DFT results

At the HSE06 ΔSCF on r2SCAN+rVV10 geometries level, a Cl atom (bonded to Al, and to Zr of the surface; accepting an H bond from O) of intact adsorbed AlMe2Cl on monoclinic ZrO2(-111) hydroxylated to 4.5 bridged OH groups/nm² (adsorbed at an areal density of 0.75/nm²) (remark: not checked against measurements; partly dissociated, with a bond stretched by over 18%; a bond of the surface opens) shows a Cl 2p3/2 chemical shift referenced to Cl bonded to Al in gas-phase DMAC (dimethylaluminum chloride) of -2.64 eV.

According to HISS, N incorporated on the O sublattice (NO) in cubic Sc2O3 (space group No. 206) (μ_tot(q = +1) = 0 μB, μ_tot(q = 0) = 1 μB) (remark: a lower electronic state was found; the carrier changes its orbital on the way; one vibration describes it poorly; such barriers missed their lab check, and real ones can be far lower) has a nonradiative electron capture barrier in the Marcus approximation, charge state +1 before capture of 0.06 eV, a classical hole capture barrier at charge 0 from the configuration coordinate diagram of 0.03 eV and a Marcus activation energy for hole capture by the defect in charge state 0 of 0.10 eV.

At the DD-PBE0 on HSE06 geometries level, the N-N pair (NO–NO) in rock-salt MgO (charge +3, spin 1/2, about C2v symmetry, nucleus: Mg with 5 O at 1.97 to 2.13 Å and 1 N at 2.17 Å, 2.17 Å from the atom with the most spin, mean of 2 alike) shows a magnesium-25 quadrupole coupling constant eQV_zz/h of 1.45 MHz and a local spin population from Voronoi analysis of 0.021 electrons.

At the PBEsol ΔSCF on r2SCAN+rVV10 geometries level, a Cl atom (bonded to 3 Co of the surface) of the adsorbed product of the step WCl5 → WCl4* + Cl* on clean Co(0001) (adsorbed at an areal density of 1.19/nm²) (remark: not checked against measurements; the program warned about the relaxation's electronic state; the product may have lower forms) shows a ΔBE(Cl 2p3/2) vs. Cl bonded to H in HCl(g) (adsorbate-free surface work function Φ added) of -3.63 eV.

According to TASK on r2SCAN+rVV10 geometries, a shorted capacitor of wurtzite Al0.67Sc0.33N (0001) on Al(111) and under Ru(0001) (8 cation planes thick, ordered alloy with zigzag chains of the rarer cation, fcc Al and hcp Ru strained to fit the film, abrupt single-domain model, polarized away from the top interface) (remark: the same calculation in HSE06 missed its lab check) has a conduction-band offset from the electrode Fermi level (P away from the interface) of 1.73 eV, an n-type SBH (polarization into the interface) of 1.43 eV, a hole Schottky barrier height with polarization pointing away from the interface of 2.12 eV and an E_F − E_V at the interface that the polarisation points towards of 2.42 eV.

At the HSE06 on r2SCAN geometries level, an In atom (bonded to 5 O; 3.89 Å from the defect) at an O vacancy (charge +2; the missing O was bonded to 2 In and 1 Ga; nearest metals Ga at 2.0 Å, In at 2.2 Å, In at 2.6 Å, In at 3.0 Å and Ga at 3.4 Å) in a-InGaO (In:Ga = 2:1) (remark: such values missed their lab check, which had only other elements; a learned potential made the glass) shows a C_Q (e²qQ/h) of ¹¹⁵In of -154 MHz.

According to DD-PBE0 on HSE06 geometries, Au incorporated on the Al sublattice (AuAl) in wurtzite AlN (space group No. 186) (charge 0, spin 1, about C1 symmetry, nucleus: Al with 4 N at 1.87 to 1.89 Å, 3.22 Å from the atom with the most spin) has a quadrupole coupling constant C_Q(²⁷Al) of -2.62 MHz and a local spin population from Voronoi analysis of 0.004 electrons.

At the rev-vdW-DF2 level, the elementary step Si3H8* → H* + SiH3SiHSiH3* on an Si-terminated MnP-type RhSi(011) slab (lattice setting b < a < c) carrying 12.6 preadsorbed Si per nm² (surface cell area 1.58 nm²) (remark: this method missed its lab check on clean surfaces' barriers; the search may have missed a lower arrangement of the layer) shows an activation energy from the adsorbed reactant of 0.24 eV, an E_TS − E(separately adsorbed products) of 1.06 eV and a transition-state level on the energy profile, with the gas-phase reactant as zero of -0.35 eV.

At the HSE06 level, the Ca-vacancy pair (CaGa–VGa) in β-Ga2O3 (space group No. 12) (charge -1, spin 1/2, on the Ga site with 4 O at a mean 1.84 Å and the Ga site with 6 O at a mean 2.00 Å, about C1 symmetry, nucleus: Ga with 4 O at 1.80 to 1.97 Å, 2.71 Å from the atom with the most spin) (remark: the isotropic part lacks core polarization) shows a ⁶⁹Ga A-tensor eigenvalue of least magnitude of -41.0 MHz, a ⁶⁹Ga principal hyperfine coupling constant (second largest in magnitude) of -42.8 MHz and a largest-magnitude principal value of the ⁶⁹Ga hyperfine tensor of -46.6 MHz.

At the r2SCAN-D4/SMD//B3LYP-D4 level, B–O bond breaking by H2F3⁻(aq) in the B(OH)F-OSi(OH)3 cluster model of borosilicate glass (3 added explicit waters, c(etchant) = 1 mol/L, along the associative path) (remark: this method missed its lab check; no saddle was found, so a constrained structure stands in for it) shows a ΔG(TS2, B–O cleavage + 2 H transfers) vs. separated reactants at 25 °C of 6.2 kJ/mol.

According to rev-vdW-DF2//r2SCAN+rVV10, the reaction Si2H5* → SiH2* + SiH3* (decomposition of an adsorbed fragment; the group's SiH3 moves to a surface Ge atom that is three or more bonds from its site, and its Si atom bonds to a surface Ge atom that is two bonds from its site) at the two atoms of one dimer (Ge-Si2H5 and Ge-H) on otherwise clean Si(001)-2×1, with its top layer of Ge (2.36 nm² cell) (remark: not checked against measurements; the reference surface relaxed to a lower form) has a ΔE_r (product at best site found) of -0.30 eV.

At the r2SCAN+rVV10 level, the etch step (*Ge)(*GeH)2Ge(OCH3) + H2O(g) → (*Ge)(*GeH)Ge(OCH3)(OH) + *GeH2 (H2O breaking the Ge-Ge chain bond) on H-Ge(110) surface with each top Ge atom singly terminated (1.36 nm² surface cell) (remark: its k-points omit Γ, so the gap may be too wide) shows a slab HOMO energy vs. vacuum before the reaction step of -4.85 eV and a LUMO level of the slab before the etch step (E_vac = 0) of -2.71 eV.

At the PBEsol on HSE06 geometries level, the C-Sc pair (CO–ScHf) in monoclinic HfO2 (space group No. 14) (charge +2, spin 1/2, on the O site with 3 Hf at a mean 2.08 Å, about C1 symmetry, nucleus: O with 1 C at 1.42 Å and 3 Hf at 2.20 to 2.56 Å, 1.42 Å from the atom with the most spin) shows an isotropic hyperfine parameter a for ¹⁷O of -3.40 MHz, an A_dip(¹⁷O) (A∥ = A_iso + 2A_dip) of -13.4 MHz, a C_Q(¹⁷O) of -7.22 MHz and a local spin population from Voronoi analysis of 0.089 electrons.

At the r2SCAN+rVV10 level, the reaction Se-Se + HBr → Se-Br + H-Se of one molecule with one Se-Se bond in vitreous GeSe2 (at one 2.36 Å bond picked as typical, with the attacked Se bonded to 1 Ge and 1 Se, and the leaving Se to 1 Se and 1 Ge at an angle of 101° to the bond, in the product) (remark: a learned potential made the glass) shows an atoms-in-molecules (AIM) charge on the Se undergoing attack of -0.07 e, a Bader effective charge of the departing Se atom of -0.20 e, a Bader charge on the Br atom of the molecule of -0.23 e and an atoms-in-molecules (AIM) net charge of the transferred hydrogen of -0.02 e.

At the HSE06 on r2SCAN geometries level, an O atom (bonded to 1 Ga and 2 Zn; 3.51 Å from the defect) at interstitial H (charge -1; as a hydroxyl; nearest metals Ga at 2.4 Å, Zn at 2.5 Å, Zn at 3.1 Å, Ga at 3.1 Å and Zn at 3.2 Å) in a-GaZnO (Ga:Zn = 2:1) (remark: such values missed their lab check; a learned potential made the glass; it may ionize in a larger cell; metals trap two of the electrons) shows a C_Q(¹⁷O) of -4.75 MHz.

According to r2SCAN on HSE06 geometries, a Na substitutional (NaC) in diamond (C) (charge -2, spin 1/2, about C3v symmetry, nucleus: C with 4 C at 1.52 to 1.55 Å, 2.23 Å from the atom with the most spin, mean of 3 alike) (remark: in a test radical the isotropic part was over 25% off the all-electron value) has an isotropic ¹³C hyperfine coupling constant of 46.3 MHz and an axial component b of the carbon-13 hyperfine tensor (A∥ = a + 2b) of 4.56 MHz.

At the r2SCAN-D4//rev-vdW-DF2 level, solid Cr(C4H7)(C5H5)(CO)2 (C4H7 has SMILES C=C([CH2-])C) (crystalline molecular solid, P21/c symmetry, primitive-cell Z = 4) (remark: the same calculation in rev-vdW-DF2 missed its lab check on differences between like compounds; melting and decomposition are ignored; this method overstates metal-organics' vapor pressures, on average over tenfold) shows a log₁₀[p_vap(25 °C)/Pa] of 0.4, a log₁₀[p_vap(50 °C)/Pa] of 1.6, a log₁₀[p_vap(100 °C)/Pa] of 3.5, a log₁₀[p_vap(150 °C)/Pa] of 4.9 and a T_sub at a vapor pressure of 1 Torr of 335 K.

According to r2SCAN ΔSCF on r2SCAN+rVV10 geometries, a C atom (bonded to 3 H and N; one of 3 alike) of intact adsorbed NMe3 on am-SiO2 with a surface F concentration of 4.1 at./nm² (adsorbed at an areal density of 0.69/nm²) (remark: not checked against measurements; one small patch, and a learned potential made the glass; the surface is metastable, as it has a lower form) has a core-level C 1s binding-energy shift (relative to C bonded to 3 H and N in gaseous NMe3) of 1.03 eV, an initial-state part of the C 1s shift (relative to C bonded to 3 H and N in gaseous NMe3) of 1.67 eV and a final-state (screening) part of the C 1s shift (relative to C bonded to 3 H and N in gaseous NMe3) of -0.64 eV.

At the HISS level, the Te-vacancy pair (TeAs–VAs) in zinc-blende GaAs (μ_tot(q = +1) = 1 μB, μ_tot(q = 0) = 0 μB) (remark: one charge is never the lowest (negative U); one vibration describes it poorly; from an extrapolated curve; such values missed their lab check) shows a Huang–Rhys factor in charge state +1, starting from the geometry of charge state 0 of 66.

According to DD-PBE0 on HSE06 geometries, Ru on Sn's site in rutile SnO2 (space group P42/mnm) (charge +1, spin 3/2, about D2h symmetry, nucleus: Sn with 6 O at 2.06 to 2.13 Å, 3.74 Å from the atom with the most spin, mean of 4 alike) has a local spin population from Voronoi analysis of 0.002 electrons.

At the B3LYP-D4/C-PCM level, the initial TS of Al–N bond oxidation in Al(OH)2(H2O)–NH2 (AlN cluster model) by Br2 in aqueous solution (3 further explicit waters, etchant at 1 mol/L, multistep oxidation; at this point: N-Br forms) shows an Al–N_LG distance (LG: leaving group) of 1.836 angstrom and an imaginary frequency magnitude of 52 cm⁻¹.

At the transition-state theory on r2SCAN+rVV10 level, a single gallium atom on the (100) face of copper (remark: this method missed its lab check on barriers) shows a single-path hopping rate in the most favourable direction at 25 °C of 60000 s⁻¹, a single-path hopping rate in the most favourable direction at 100 °C of 2.3e+06 s⁻¹, a single-path hopping rate in the most favourable direction at 250 °C of 1.4e+08 s⁻¹ and a single-path hopping rate in the most favourable direction at 400 °C of 1.4e+09 s⁻¹.

According to RPBE ΔSCF on r2SCAN+rVV10 geometries, a Cr atom (bonded to 6 C, and to 3 Ru of the surface) of intact adsorbed Cr(CO)6 on clean Ru(0001) (adsorbed at an areal density of 0.99/nm²) (remark: not checked against measurements; at best metastable, as a reacted form is lower; less sure for a transition metal in a compound) has a Cr 2p3/2 BE shift from Cr with 6 bonded C neighbors in Cr(CO)6 vapor (WF of the adsorbate-free surface added) of -2.35 eV.

According to optB88-vdW//rev-vdW-DF2, adsorbed Al(C2H5)3 on Al3Sc(111) (mixed Al/Sc termination, C2H5 precoverage 5.2 nm⁻²) (surface cell area 1.16 nm²) (remark: the same calculation in rev-vdW-DF2 missed its lab check on clean surfaces) has an energy of adsorption (negative = exothermic) of -0.91 eV.